When a single Al adatom at a B step (with a triangular microfacet) of Ir(111) is calculated with r2SCAN+rVV10 (remark: the program warned about an electronic state), the d$_{NN}$(Ir) at the step foot is 2.46 Å, the QTAIM charge at the foot of the step is 1.63 e and the Hirshfeld spin moment, absolute value, at the step's foot is 0.00 μB.